Relaxed structures from a DFT study of Re on Cd's site in Mg3CdTe4 (P-43m)

They can include metastable forms and reference structures, such as a clean host or a free molecule. Learned potentials proposed many of the starting structures, and made any amorphous part.

A periodic cell (Cd5Mg18ReTe24, charge -2, net moment 3 μB), relaxed in HSE06:
48
Lattice="6.4584 -6.4584 6.4584 6.4584 -6.4584 -6.4584 6.4584 12.9167 0" pbc="T T T"
Re 12.912 6.448 -6.45
Te 7.983 -4.92 -4.912
Te 11.377 4.916 -4.902
Te 11.27 -1.636 -4.84
Te 8.097 1.638 -4.842
Mg 9.608 -6.427 -3.291
Mg 6.483 -3.295 -3.286
Mg 12.89 3.294 -3.284
Mg 9.76 6.435 -3.286
Mg 12.905 -3.224 -3.225
Mg 9.686 0.004 -3.23
Mg 6.464 3.225 -3.225
Te 8.107 -8.108 -1.626
Te 4.809 -4.806 -1.621
Te 11.275 -4.845 -1.644
Te 8.077 -1.634 -1.644
Te 14.568 -1.646 -1.647
Te 4.804 1.648 -1.642
Te 11.298 1.633 -1.639
Te 8.097 4.843 -1.643
Te 11.385 -11.372 -1.528
Te 7.991 11.371 -1.535
Mg 9.746 -9.746 -0.037
Cd 6.458 -6.459 -0.025
Cd 12.902 -6.494 0.01
Mg 9.67 -3.247 -0.01
Mg 16.218 -3.164 0.048
Cd 6.422 -0.006 -0.007
Cd 12.954 0.001 -0.004
Mg 9.702 3.248 -0.009
Cd 6.469 6.49 0.01
Mg 9.625 9.748 -0.035
Mg 3.15 3.165 0.052
Te 8.087 -4.824 1.641
Te 4.818 -1.634 1.645
Te 11.28 -1.637 1.624
Te 8.09 1.64 1.623
Te 14.552 1.638 1.645
Te 11.283 4.829 1.64
Te 11.263 -8.093 1.657
Te 8.107 8.093 1.656
Mg 9.685 0.003 3.239
Mg 9.616 -6.513 3.288
Mg 6.395 -3.286 3.276
Mg 12.973 3.29 3.275
Mg 9.758 6.52 3.289
Te 8.092 -1.645 4.813
Te 11.281 1.646 4.815

A periodic cell (Cd5Mg18ReTe24, charge +4, net moment 1 μB), relaxed in HSE06:
48
Lattice="6.4584 -6.4584 6.4584 6.4584 -6.4584 -6.4584 6.4584 12.9167 0" pbc="T T T"
Te 7.891 -5.002 -4.991
Te 11.493 5.001 -4.988
Te 11.286 -1.663 -4.798
Te 8.089 1.663 -4.797
Mg 9.687 -0.001 -3.265
Mg 9.857 -6.575 -3.167
Mg 6.351 -3.108 -3.163
Mg 13.029 3.098 -3.161
Mg 9.522 6.575 -3.162
Te 8.097 -8.078 -1.692
Te 11.255 -4.791 -1.66
Te 8.136 -1.677 -1.679
Te 11.243 1.673 -1.678
Te 8.122 4.787 -1.661
Te 11.291 8.068 -1.684
Te 14.482 -1.577 -1.594
Te 4.898 1.574 -1.59
Mg 15.973 -3.347 -0.156
Mg 3.402 3.343 -0.154
Cd 6.466 -6.467 -0.021
Cd 12.902 -6.345 -0.003
Mg 9.699 -3.216 0.012
Re 0.001 0.001 -0.001
Cd 6.612 -0.016 0
Cd 12.766 0.008 -0.001
Mg 9.675 3.21 0.012
Cd 6.48 6.343 0
Mg 3.377 -3.348 0.115
Mg 16.003 3.348 0.124
Te 11.277 -8.063 1.601
Te 8.083 -4.865 1.615
Te 4.901 -1.656 1.61
Te 14.476 1.649 1.61
Te 11.299 4.855 1.615
Te 8.106 8.065 1.597
Te 11.245 -1.636 1.67
Te 8.129 1.633 1.671
Mg 9.571 6.308 3.147
Mg 9.808 -6.314 3.155
Mg 12.893 -3.218 3.223
Mg 6.648 -3.128 3.157
Mg 12.733 3.122 3.162
Mg 6.479 3.217 3.223
Mg 9.688 0 3.262
Te 8.068 -1.603 4.909
Te 11.31 1.599 4.912
Te 5.049 -4.994 4.971
Te 14.329 4.991 4.974

A periodic cell (Cd5Mg18ReTe24, charge +1), relaxed in HSE06 with forces of up to 0.11 eV/Å left:
48
Lattice="6.4584 -6.4584 6.4584 6.4584 -6.4584 -6.4584 6.4584 12.9167 0" pbc="T T T"
Te 7.984 -4.935 -4.952
Te 11.41 4.962 -4.954
Te 11.275 -1.655 -4.845
Te 8.122 1.675 -4.847
Mg 9.697 0.01 -3.264
Mg 12.966 3.24 -3.253
Mg 9.697 -6.496 -3.244
Mg 6.425 -3.22 -3.249
Mg 9.696 6.518 -3.248
Te 11.257 -4.821 -1.671
Te 8.105 -1.652 -1.688
Te 11.29 1.672 -1.686
Te 8.14 4.837 -1.677
Te 8.115 -8.103 -1.632
Te 4.817 -4.795 -1.629
Te 14.529 -1.615 -1.633
Te 4.867 1.634 -1.635
Te 11.404 -11.388 -1.51
Te 1.529 -1.504 -1.512
Mg 16.156 -3.211 -0.056
Mg 3.244 3.232 -0.056
Mg 9.7 -9.67 0.045
Cd 6.465 -6.452 -0.009
Cd 12.911 -6.407 -0.006
Mg 3.232 -3.225 0.045
Mg 9.7 -3.209 -0.018
Cd 6.496 -0.027 -0.013
Cd 12.897 0.045 -0.013
Mg 9.692 3.227 -0.017
Cd 6.491 6.42 -0.008
Te 11.272 -8.047 1.649
Te 8.099 -4.814 1.613
Te 11.287 -1.611 1.618
Te 8.104 1.632 1.619
Te 11.29 4.832 1.616
Te 8.121 8.068 1.648
Te 4.857 -1.657 1.65
Te 14.533 1.68 1.65
Mg 9.687 -6.394 3.24
Mg 6.517 -3.231 3.244
Mg 12.93 -3.204 3.206
Mg 9.697 0.01 3.224
Mg 6.462 3.223 3.211
Mg 12.873 3.251 3.248
Mg 9.705 6.417 3.243
Te 8.089 -1.604 4.838
Te 11.307 1.62 4.842
Re 6.47 -6.446 6.452

A periodic cell (Cd5Mg18ReTe24, charge +1, net moment 2 μB), relaxed in HSE06 with forces of up to 0.10 eV/Å left:
48
Lattice="6.4584 -6.4584 6.4584 6.4584 -6.4584 -6.4584 6.4584 12.9167 0" pbc="T T T"
Te 8.051 -5.001 -4.99
Te 11.324 5.028 -4.978
Te 11.279 -1.65 -4.838
Te 8.112 1.668 -4.838
Mg 9.761 -6.525 -3.267
Mg 6.465 -3.274 -3.322
Mg 9.697 0.011 -3.254
Mg 12.923 3.297 -3.321
Mg 9.625 6.55 -3.255
Te 8.087 -8.072 -1.682
Te 4.849 -4.822 -1.675
Te 11.256 -4.829 -1.66
Te 8.115 -1.693 -1.714
Te 11.282 1.712 -1.711
Te 8.134 4.845 -1.657
Te 14.48 -1.605 -1.632
Te 4.916 1.621 -1.629
Te 1.662 -1.519 -1.471
Te 17.735 1.538 -1.46
Mg 16.101 -3.2 -0.061
Mg 3.292 3.22 -0.064
Cd 6.471 -6.449 -0.005
Cd 12.916 -6.424 -0.01
Mg 3.336 -3.261 0.044
Mg 9.683 -3.229 0.002
Cd 6.543 -0.058 -0.013
Cd 12.859 0.075 -0.016
Mg 9.714 3.25 0.003
Mg 16.055 3.282 0.043
Cd 6.481 6.441 -0.005
Te 11.279 -8.09 1.615
Te 11.276 -1.611 1.619
Te 8.123 1.633 1.621
Te 8.113 8.113 1.62
Te 8.109 -4.847 1.657
Te 4.931 -1.702 1.67
Te 14.461 1.722 1.67
Te 11.285 4.87 1.657
Mg 9.764 -6.418 3.238
Mg 12.938 -3.19 3.206
Mg 9.701 0.012 3.24
Mg 6.453 3.208 3.206
Mg 9.634 6.44 3.242
Mg 6.51 -3.302 3.323
Mg 12.881 3.321 3.321
Te 8.107 -1.629 4.851
Te 11.291 1.651 4.858
Re 6.466 -6.459 6.396

A periodic cell (Cd5Mg18ReTe24, charge +1, net moment 4 μB), relaxed in HSE06:
48
Lattice="6.4584 -6.4584 6.4584 6.4584 -6.4584 -6.4584 6.4584 12.9167 0" pbc="T T T"
Te 8.098 -4.85 -5.043
Te 11.285 4.881 -5.047
Te 11.311 -1.619 -4.832
Te 8.081 1.64 -4.833
Mg 9.716 -6.493 -3.299
Mg 6.469 -3.245 -3.315
Mg 9.696 0.011 -3.254
Mg 12.92 3.269 -3.318
Mg 9.674 6.52 -3.294
Te 8.071 -8.062 -1.697
Te 4.866 -4.835 -1.691
Te 11.251 -4.838 -1.676
Te 8.12 -1.687 -1.695
Te 11.275 1.708 -1.696
Te 8.142 4.857 -1.676
Te 14.488 -1.603 -1.632
Te 4.907 1.619 -1.626
Te 11.291 -11.288 -1.417
Te 1.643 -1.615 -1.428
Mg 16.061 -3.267 -0.082
Mg 3.333 3.285 -0.081
Cd 6.471 -6.45 -0.002
Cd 12.903 -6.433 -0.015
Mg 9.69 -3.242 0.002
Cd 6.54 -0.05 -0.011
Cd 12.858 0.065 -0.016
Mg 9.705 3.262 0.002
Cd 6.495 6.45 -0.01
Mg 9.588 -9.589 0.062
Mg 3.345 -3.305 0.059
Te 11.264 -8.063 1.648
Te 11.277 -1.62 1.617
Te 8.118 1.641 1.618
Te 8.104 -4.851 1.667
Te 4.91 -1.686 1.665
Te 14.48 1.705 1.66
Te 11.29 4.872 1.665
Te 8.131 8.088 1.651
Mg 12.934 -3.195 3.21
Mg 9.699 0.011 3.22
Mg 6.456 3.213 3.208
Mg 9.718 -6.43 3.287
Mg 6.518 -3.269 3.311
Mg 12.874 3.286 3.309
Mg 9.677 6.45 3.286
Te 8.11 -1.608 4.839
Te 11.287 1.626 4.843
Re 6.468 -6.45 6.431

A periodic cell (Cd5Mg18ReTe24, net moment 1 μB), relaxed in HSE06:
48
Lattice="6.4584 -6.4584 6.4584 6.4584 -6.4584 -6.4584 6.4584 12.9167 0" pbc="T T T"
Te 7.959 -4.968 -5
Te 11.41 5.007 -4.994
Te 11.274 -1.651 -4.847
Te 8.117 1.67 -4.848
Mg 9.655 -6.464 -3.306
Mg 6.465 -3.275 -3.313
Mg 9.696 0.012 -3.252
Mg 12.918 3.305 -3.317
Mg 9.727 6.498 -3.295
Te 8.088 -8.075 -1.655
Te 11.247 -4.835 -1.672
Te 8.102 -1.672 -1.691
Te 11.293 1.693 -1.691
Te 8.144 4.853 -1.671
Te 4.848 -4.82 -1.648
Te 14.529 -1.625 -1.635
Te 4.868 1.643 -1.628
Te 1.654 -1.605 -1.502
Te 17.764 1.607 -1.461
Mg 9.649 -9.634 0.038
Cd 6.47 -6.45 0.003
Cd 12.915 -6.427 -0.016
Mg 3.288 -3.264 0.042
Mg 9.682 -3.235 0
Mg 16.18 -3.167 -0.005
Cd 6.494 -0.038 -0.02
Cd 12.903 0.051 -0.025
Mg 3.211 3.188 -0.007
Mg 9.711 3.255 0
Cd 6.483 6.444 -0.01
Te 11.284 -8.055 1.643
Te 11.286 -1.615 1.614
Te 8.108 1.636 1.615
Te 8.097 -4.826 1.666
Te 4.875 -1.657 1.66
Te 14.514 1.679 1.652
Te 11.293 4.852 1.667
Te 8.109 8.079 1.651
Mg 12.937 -3.203 3.216
Mg 9.699 0.012 3.23
Mg 6.454 3.221 3.215
Mg 9.699 -6.448 3.277
Mg 6.462 -3.263 3.306
Mg 12.922 3.275 3.296
Mg 9.706 6.48 3.289
Te 8.107 -1.621 4.838
Te 11.288 1.64 4.846
Re 6.486 -6.472 6.321

A periodic cell (Cd5Mg18ReTe24, net moment 5 μB), relaxed in HSE06 with forces of up to 0.10 eV/Å left:
48
Lattice="6.4584 -6.4584 6.4584 6.4584 -6.4584 -6.4584 6.4584 12.9167 0" pbc="T T T"
Te 8.068 -4.861 -4.884
Te 11.319 4.884 -4.882
Te 11.29 -1.631 -4.838
Te 8.1 1.653 -4.838
Mg 9.683 -6.462 -3.264
Mg 6.467 -3.24 -3.269
Mg 12.921 3.264 -3.269
Mg 9.706 6.489 -3.261
Mg 9.696 0.012 -3.249
Te 11.271 -4.825 -1.655
Te 8.108 -1.648 -1.666
Te 11.285 1.668 -1.664
Te 8.122 4.846 -1.656
Te 11.289 -11.28 -1.599
Te 8.094 -8.081 -1.648
Te 4.844 -4.818 -1.644
Te 1.654 -1.624 -1.608
Te 14.539 -1.626 -1.637
Te 4.856 1.644 -1.632
Mg 9.675 -9.657 0.015
Cd 6.471 -6.451 0.003
Cd 12.919 -6.436 -0.016
Mg 3.261 -3.241 0.018
Mg 9.688 -3.231 -0.002
Mg 16.155 -3.202 -0.008
Cd 6.491 -0.019 -0.017
Cd 12.905 0.033 -0.022
Mg 3.237 3.223 -0.008
Mg 9.704 3.253 -0.002
Cd 6.478 6.454 -0.011
Te 11.291 -8.07 1.63
Te 8.101 -4.822 1.65
Te 4.856 -1.637 1.637
Te 11.285 -1.62 1.62
Te 8.108 1.641 1.621
Te 14.534 1.659 1.633
Te 8.101 8.094 1.635
Te 11.29 4.845 1.65
Mg 9.707 -6.443 3.247
Mg 12.931 -3.207 3.217
Mg 9.698 0.012 3.225
Mg 6.459 3.227 3.216
Mg 6.473 -3.234 3.258
Mg 12.916 3.252 3.255
Mg 9.69 6.47 3.251
Te 8.108 -1.622 4.829
Te 11.289 1.642 4.833
Re 6.474 -6.459 6.38

A periodic cell (Cd5Mg18ReTe24, charge +3, net moment 2 μB), relaxed in DD-RSH-CAM with forces of up to 0.20 eV/Å left:
48
Lattice="6.4584 -6.4584 6.4584 6.4584 -6.4584 -6.4584 6.4584 12.9167 0" pbc="T T T"
Re 6.449 -6.444 -6.441
Te 7.928 -4.983 -4.985
Te 11.439 4.987 -4.986
Te 11.264 -1.678 -4.816
Te 8.108 1.678 -4.813
Mg 9.687 0 -3.267
Mg 9.774 -6.552 -3.184
Mg 6.355 -3.149 -3.184
Mg 13.014 3.149 -3.182
Mg 9.598 6.559 -3.183
Te 11.24 -4.8 -1.672
Te 8.122 -1.678 -1.692
Te 11.253 1.675 -1.689
Te 8.135 4.798 -1.676
Te 8.114 -8.109 -1.647
Te 14.504 -1.602 -1.608
Te 4.87 1.601 -1.603
Te 11.261 8.109 -1.642
Te 11.438 -11.437 -1.465
Te 7.921 11.446 -1.46
Mg 16.056 -3.295 -0.12
Mg 3.311 3.292 -0.117
Cd 6.46 -6.46 -0.012
Cd 12.899 -6.365 -0.002
Mg 9.697 -3.212 0.003
Cd 6.56 -0.027 -0.002
Cd 12.818 0.021 -0.002
Mg 9.676 3.212 0.002
Cd 6.478 6.362 -0.003
Mg 9.62 -9.616 0.114
Mg 9.753 9.617 0.112
Te 11.254 -8.045 1.647
Te 8.083 -4.829 1.611
Te 4.863 -1.664 1.644
Te 14.505 1.667 1.644
Te 11.287 4.831 1.609
Te 8.115 8.051 1.644
Te 11.255 -1.631 1.655
Te 8.117 1.632 1.654
Mg 9.735 -6.324 3.195
Mg 6.595 -3.169 3.194
Mg 12.899 -3.216 3.22
Mg 9.685 0 3.246
Mg 6.47 3.215 3.218
Mg 12.769 3.167 3.192
Mg 9.636 6.329 3.192
Te 8.069 -1.601 4.873
Te 11.302 1.598 4.876

A periodic cell (Cd5Mg18ReTe24, charge +2, net moment 1 μB), relaxed in DD-RSH-CAM:
48
Lattice="6.4584 -6.4584 6.4584 6.4584 -6.4584 -6.4584 6.4584 12.9167 0" pbc="T T T"
Re 12.91 6.463 -6.452
Te 7.939 -4.98 -4.951
Te 11.427 4.984 -4.951
Te 11.261 -1.677 -4.825
Te 8.111 1.678 -4.823
Mg 9.687 0.001 -3.263
Mg 9.733 -6.533 -3.225
Mg 6.384 -3.19 -3.227
Mg 12.984 3.191 -3.228
Mg 9.639 6.537 -3.224
Te 11.237 -4.818 -1.673
Te 8.11 -1.676 -1.693
Te 11.266 1.674 -1.691
Te 8.137 4.816 -1.676
Te 8.114 -8.116 -1.645
Te 4.799 -4.8 -1.639
Te 14.508 -1.618 -1.615
Te 4.866 1.617 -1.611
Mg 16.103 -3.252 -0.08
Mg 3.268 3.251 -0.08
Cd 6.459 -6.46 -0.01
Cd 12.894 -6.389 0.004
Mg 9.69 -3.219 -0.004
Cd 6.532 -0.036 -0.003
Cd 12.846 0.031 -0.002
Mg 9.683 3.219 -0.005
Cd 6.483 6.386 0.001
Mg 9.654 -9.651 0.083
Mg 9.714 9.655 0.08
Te 8.087 -4.825 1.624
Te 11.26 -1.63 1.643
Te 8.112 1.63 1.642
Te 11.283 4.828 1.623
Te 11.245 -8.049 1.655
Te 4.862 -1.676 1.652
Te 14.506 1.679 1.654
Te 8.124 8.053 1.652
Mg 9.7 -6.364 3.238
Mg 6.55 -3.212 3.239
Mg 12.909 -3.211 3.22
Mg 9.686 0.001 3.244
Mg 6.46 3.21 3.219
Mg 12.816 3.214 3.24
Mg 9.669 6.368 3.234
Te 8.076 -1.608 4.865
Te 11.295 1.606 4.867
Te 7.94 -7.938 4.966
Te 11.422 7.946 4.964

A periodic cell (Cd5Mg18ReTe24, net moment 3 μB), relaxed in DD-RSH-CAM:
48
Lattice="6.4584 -6.4584 6.4584 6.4584 -6.4584 -6.4584 6.4584 12.9167 0" pbc="T T T"
Te 8.092 -4.821 -5.032
Te 11.296 4.847 -5.033
Te 11.314 -1.596 -4.822
Te 8.077 1.617 -4.822
Mg 9.673 -6.45 -3.356
Mg 9.721 6.476 -3.354
Mg 6.477 -3.241 -3.346
Mg 12.914 3.264 -3.35
Mg 9.697 0.012 -3.224
Te 8.074 -8.056 -1.725
Te 4.863 -4.841 -1.719
Te 11.229 -4.834 -1.688
Te 8.109 -1.687 -1.682
Te 11.288 1.708 -1.683
Te 8.166 4.852 -1.689
Te 14.517 -1.637 -1.634
Te 4.879 1.655 -1.628
Te 11.294 -11.284 -1.424
Te 1.64 -1.615 -1.431
Mg 16.087 -3.29 -0.051
Mg 3.306 3.309 -0.051
Mg 9.602 -9.595 0.014
Cd 12.861 -6.451 -0.011
Cd 6.471 -6.45 -0.01
Mg 3.33 -3.302 0.013
Mg 9.673 -3.258 0.011
Re 0.011 0.009 -0.003
Cd 6.5 -0.04 -0.013
Cd 12.898 0.056 -0.015
Mg 9.722 3.277 0.011
Cd 6.535 6.465 -0.011
Te 11.279 -1.633 1.612
Te 8.115 1.655 1.613
Te 11.219 -8.053 1.669
Te 8.089 -4.837 1.69
Te 4.885 -1.686 1.656
Te 14.506 1.708 1.657
Te 11.306 4.859 1.689
Te 8.172 8.072 1.667
Mg 12.942 -3.199 3.217
Mg 9.697 0.011 3.2
Mg 6.449 3.219 3.216
Mg 9.665 -6.445 3.341
Mg 6.464 -3.266 3.333
Mg 12.924 3.285 3.332
Mg 9.73 6.468 3.339
Te 8.103 -1.593 4.821
Te 11.291 1.611 4.825

A periodic cell (Cd5Mg18ReTe24, net moment 5 μB), relaxed in DD-RSH-CAM:
48
Lattice="6.4584 -6.4584 6.4584 6.4584 -6.4584 -6.4584 6.4584 12.9167 0" pbc="T T T"
Te 8.08 -4.834 -4.862
Te 11.311 4.855 -4.862
Te 11.291 -1.625 -4.832
Te 8.101 1.646 -4.832
Mg 9.687 -6.455 -3.256
Mg 6.465 -3.227 -3.251
Mg 12.926 3.247 -3.252
Mg 9.706 6.478 -3.256
Mg 9.697 0.011 -3.241
Te 8.105 -8.088 -1.651
Te 11.277 -4.815 -1.657
Te 8.11 -1.638 -1.656
Te 11.285 1.657 -1.654
Te 8.118 4.834 -1.66
Te 4.831 -4.809 -1.647
Te 1.625 -1.604 -1.612
Te 14.556 -1.63 -1.64
Te 4.839 1.649 -1.638
Mg 9.69 -9.68 -0.004
Cd 12.911 -6.451 -0.012
Cd 6.469 -6.45 -0.01
Mg 3.245 -3.216 -0.004
Mg 9.691 -3.231 -0.007
Mg 16.155 -3.22 -0.01
Cd 6.485 0.005 -0.011
Cd 12.911 0.012 -0.011
Mg 3.239 3.24 -0.01
Mg 9.703 3.251 -0.007
Cd 6.485 6.468 -0.012
Te 11.275 -8.085 1.635
Te 8.103 -4.817 1.636
Te 4.841 -1.631 1.63
Te 11.281 -1.631 1.628
Te 8.112 1.653 1.627
Te 14.551 1.652 1.63
Te 11.29 4.837 1.636
Te 8.117 8.106 1.635
Mg 9.692 -6.443 3.241
Mg 6.469 -3.229 3.235
Mg 12.927 -3.217 3.218
Mg 9.697 0.011 3.22
Mg 6.465 3.237 3.218
Mg 12.923 3.249 3.235
Mg 9.701 6.465 3.24
Te 4.852 -4.834 4.847
Te 8.104 -1.626 4.815
Te 11.29 1.645 4.818
Re 6.468 -6.448 6.449

A periodic cell (Cd5Mg18ReTe24, charge -1, net moment 4 μB), relaxed in DD-RSH-CAM:
48
Lattice="6.4584 -6.4584 6.4584 6.4584 -6.4584 -6.4584 6.4584 12.9167 0" pbc="T T T"
Re 12.922 6.451 -6.448
Te 8.06 -4.855 -4.88
Te 11.311 4.855 -4.879
Te 11.275 -1.632 -4.828
Te 8.09 1.639 -4.828
Mg 9.647 -6.442 -3.278
Mg 6.476 -3.264 -3.276
Mg 12.895 3.264 -3.277
Mg 9.724 6.444 -3.278
Mg 12.902 -3.229 -3.227
Mg 9.683 0.005 -3.228
Mg 6.461 3.234 -3.227
Te 11.32 -11.32 -1.564
Te 4.82 -4.818 -1.643
Te 11.265 -4.832 -1.643
Te 1.602 -1.604 -1.572
Te 8.089 -1.643 -1.645
Te 14.55 -1.646 -1.642
Te 4.82 1.648 -1.638
Te 11.282 1.646 -1.643
Te 8.104 4.833 -1.645
Te 14.557 4.812 -1.646
Cd 12.9 -6.472 0.002
Mg 3.213 -3.212 -0.015
Mg 9.672 -3.242 0.002
Mg 16.169 -3.206 0.016
Cd 6.444 -0.011 -0.003
Cd 12.927 0.011 -0.005
Mg 3.2 3.21 0.017
Mg 9.696 3.245 0.001
Mg 16.163 3.209 -0.016
Cd 6.472 6.472 0.002
Cd 12.918 6.454 -0.011
Te 11.263 -8.091 1.649
Te 4.827 -1.649 1.647
Te 11.274 -1.637 1.63
Te 8.091 1.644 1.631
Te 14.543 1.649 1.645
Te 8.109 8.092 1.649
Te 8.091 -4.824 1.652
Te 11.278 4.826 1.652
Mg 9.684 0.004 3.23
Mg 9.651 -6.489 3.276
Mg 6.423 -3.267 3.276
Mg 12.946 3.266 3.272
Mg 9.722 6.494 3.279
Te 8.096 -1.635 4.817
Te 11.275 1.638 4.819

A periodic cell (Cd5Mg18ReTe24, charge +5), relaxed in DD-RSH-CAM:
48
Lattice="6.4584 -6.4584 6.4584 6.4584 -6.4584 -6.4584 6.4584 12.9167 0" pbc="T T T"
Te 7.873 -5.036 -5.046
Te 11.456 5.017 -5.039
Te 11.29 -1.674 -4.781
Te 8.07 1.661 -4.785
Mg 9.677 -0.006 -3.285
Mg 9.904 -6.599 -3.106
Mg 6.297 -3.032 -3.096
Mg 13.037 3.03 -3.111
Mg 9.461 6.576 -3.112
Te 11.257 -4.762 -1.657
Te 8.157 -1.677 -1.679
Te 11.204 1.655 -1.676
Te 8.101 4.742 -1.66
Te 14.54 4.832 -1.72
Te 11.284 8.054 -1.709
Te 14.504 -1.565 -1.58
Te 4.859 1.543 -1.573
Mg 15.931 -3.398 -0.178
Mg 3.443 3.395 -0.188
Cd 12.916 6.439 -0.051
Cd 12.898 -6.326 -0.011
Mg 9.686 -3.226 0.02
Cd 6.644 -0.001 -0.006
Cd 12.72 -0.029 -0.01
Re 19.353 -0.006 0.002
Mg 9.669 3.204 0.017
Cd 6.472 6.309 -0.007
Mg 3.421 -3.419 0.149
Mg 15.941 3.391 0.152
Te 11.276 -8.071 1.576
Te 8.048 -4.869 1.602
Te 4.867 -1.623 1.574
Te 14.481 1.602 1.576
Te 11.307 4.848 1.6
Te 8.079 8.065 1.58
Te 11.216 -1.659 1.686
Te 8.139 1.637 1.687
Mg 9.841 -6.273 3.072
Mg 6.671 -3.051 3.07
Mg 12.673 3.022 3.069
Mg 9.52 6.261 3.07
Mg 12.86 -3.242 3.226
Mg 6.495 3.22 3.225
Mg 9.679 -0.011 3.265
Te 8.041 -1.619 4.914
Te 11.311 1.591 4.919
Te 5.033 -5.03 5.021
Te 14.301 5.016 5.034

A periodic cell (Cd5Mg18ReTe24, charge -2, net moment 3 μB), relaxed in DD-RSH-CAM:
48
Lattice="6.4584 -6.4584 6.4584 6.4584 -6.4584 -6.4584 6.4584 12.9167 0" pbc="T T T"
Re 12.912 6.449 -6.449
Te 7.991 -4.914 -4.906
Te 11.37 4.91 -4.898
Te 11.268 -1.639 -4.837
Te 8.099 1.641 -4.839
Mg 9.608 -6.425 -3.292
Mg 6.484 -3.296 -3.288
Mg 12.888 3.295 -3.285
Mg 9.76 6.432 -3.287
Mg 12.905 -3.224 -3.226
Mg 9.686 0.004 -3.231
Mg 6.464 3.226 -3.225
Te 14.571 -1.651 -1.65
Te 8.111 -8.111 -1.629
Te 4.805 -4.803 -1.625
Te 11.273 -4.839 -1.646
Te 8.082 -1.637 -1.647
Te 11.294 1.636 -1.641
Te 4.802 1.653 -1.646
Te 8.099 4.839 -1.645
Te 11.378 -11.368 -1.533
Te 7.998 11.367 -1.54
Mg 9.747 -9.747 -0.039
Cd 6.458 -6.459 -0.024
Cd 12.903 -6.495 0.009
Mg 9.67 -3.247 -0.009
Cd 6.421 -0.006 -0.007
Cd 12.955 0.002 -0.005
Mg 9.702 3.248 -0.008
Cd 6.469 6.49 0.009
Mg 9.624 9.749 -0.037
Mg 16.219 -3.163 0.05
Mg 3.15 3.164 0.053
Te 8.091 -4.82 1.645
Te 4.815 -1.638 1.649
Te 11.277 -1.64 1.627
Te 8.093 1.643 1.626
Te 14.556 1.643 1.648
Te 11.279 4.824 1.645
Te 11.26 -8.096 1.659
Te 8.109 8.097 1.658
Mg 9.685 0.003 3.239
Mg 9.615 -6.515 3.289
Mg 6.392 -3.288 3.278
Mg 12.976 3.291 3.277
Mg 9.758 6.522 3.29
Te 8.097 -1.649 4.809
Te 11.276 1.65 4.811

A periodic cell (Cd5Mg18ReTe24, charge +4, net moment 1 μB), relaxed in DD-RSH-CAM:
48
Lattice="6.4584 -6.4584 6.4584 6.4584 -6.4584 -6.4584 6.4584 12.9167 0" pbc="T T T"
Te 7.892 -4.992 -5.001
Te 11.493 4.992 -4.996
Te 11.278 -1.669 -4.802
Te 8.098 1.67 -4.799
Mg 9.688 -0.001 -3.265
Mg 9.845 -6.574 -3.174
Mg 6.353 -3.12 -3.167
Mg 13.029 3.111 -3.164
Mg 9.534 6.574 -3.169
Te 8.11 -8.088 -1.688
Te 11.248 -4.791 -1.668
Te 8.136 -1.681 -1.69
Te 11.243 1.678 -1.688
Te 8.13 4.787 -1.668
Te 11.278 8.08 -1.68
Te 14.481 -1.584 -1.602
Te 4.898 1.58 -1.598
Mg 15.981 -3.331 -0.149
Mg 3.394 3.326 -0.147
Cd 6.466 -6.467 -0.027
Cd 12.898 -6.349 0
Mg 9.699 -3.214 0.005
Re 0.001 0.001 -0.001
Cd 6.607 -0.018 0.001
Cd 12.771 0.009 0
Mg 9.675 3.207 0.006
Cd 6.484 6.346 0.003
Mg 3.368 -3.333 0.116
Mg 16.012 3.332 0.124
Te 11.269 -8.068 1.613
Te 8.09 -4.861 1.615
Te 4.899 -1.664 1.623
Te 14.477 1.657 1.623
Te 11.292 4.852 1.615
Te 8.114 8.07 1.61
Te 11.244 -1.642 1.672
Te 8.129 1.639 1.674
Mg 9.801 -6.317 3.162
Mg 12.899 -3.22 3.22
Mg 6.645 -3.14 3.161
Mg 12.736 3.132 3.166
Mg 6.472 3.219 3.22
Mg 9.577 6.31 3.154
Mg 9.688 -0.001 3.255
Te 8.072 -1.611 4.909
Te 11.304 1.605 4.911
Te 5.05 -4.984 4.981
Te 14.326 4.98 4.984

A periodic cell (Cd5Mg18ReTe24, charge +1), relaxed in DD-RSH-CAM with forces of up to 0.12 eV/Å left:
48
Lattice="6.4584 -6.4584 6.4584 6.4584 -6.4584 -6.4584 6.4584 12.9167 0" pbc="T T T"
Te 7.98 -4.943 -4.966
Te 11.42 4.969 -4.968
Te 11.269 -1.659 -4.838
Te 8.128 1.681 -4.839
Mg 6.428 -3.227 -3.253
Mg 9.696 0.01 -3.261
Mg 12.964 3.247 -3.256
Mg 9.702 6.516 -3.253
Mg 9.692 -6.493 -3.245
Te 11.249 -4.816 -1.673
Te 8.109 -1.659 -1.693
Te 11.283 1.681 -1.693
Te 8.149 4.829 -1.682
Te 8.119 -8.106 -1.637
Te 4.813 -4.793 -1.635
Te 14.535 -1.62 -1.637
Te 4.859 1.638 -1.64
Te 11.41 -11.394 -1.503
Te 1.523 -1.493 -1.502
Mg 16.159 -3.208 -0.054
Mg 3.244 3.231 -0.055
Mg 9.702 -9.673 0.042
Cd 6.464 -6.452 -0.008
Cd 12.913 -6.409 -0.005
Mg 3.229 -3.224 0.041
Mg 9.698 -3.208 -0.015
Cd 6.493 -0.026 -0.013
Cd 12.898 0.046 -0.015
Mg 9.692 3.226 -0.013
Cd 6.493 6.42 -0.009
Te 8.103 -4.809 1.617
Te 11.284 -1.616 1.624
Te 8.107 1.637 1.627
Te 11.285 4.827 1.623
Te 11.27 -8.056 1.653
Te 4.848 -1.661 1.654
Te 14.538 1.684 1.655
Te 8.124 8.075 1.654
Mg 9.685 -6.398 3.239
Mg 6.514 -3.232 3.243
Mg 12.929 -3.206 3.209
Mg 9.696 0.01 3.225
Mg 6.46 3.223 3.215
Mg 9.707 6.421 3.245
Mg 12.877 3.253 3.251
Te 8.095 -1.613 4.833
Te 11.302 1.625 4.838
Re 6.469 -6.44 6.452
